Simulation summary

## hydroxylated (101) face of α-cristobalite (SiO2) bearing 4.9 Q³ silanols per nm², etch step (*NH)2(*O)SiF + H2O(g) → (*NH)2SiF(OH) + *OH (H2O breaking the Si-O back bond; NH in place of two of the site's O neighbours), A_cell = 1.63 nm²
r2SCAN+rVV10 results
length of the new Si-O bond in the product: 1.64 Å
length of the new O-H bond in the product: 0.98 Å